a-InGaZnO4 cooled at a rate of 270 × 10¹² K/s, Zn atom (bonded to 4 O at 2.00 to 2.01 Å), melt-quench model no. 3, without defects | HSE06 on r2SCAN geometries (remark: such values missed their lab check; a learned potential made the glass) | C_Q (e²qQ/h) of ⁶⁷Zn: 16.4 MHz